Q: What does PBE+D3(BJ) give for ordered Na0.25Li0.75Br (Pm-3m)?
A: The mixing energy relative to NaBr and LiBr in the Fm-3m structure is 27.22 meV per atom.

Task: estimate the DFT-PBE result for ordered Na0.75Li0.25Br (Pm-3m) (remark: doubtful: the cell and its end members may not have kept one structure).
Answer: mixing energy relative to NaBr and LiBr in the Fm-3m structure 20.31 meV per atom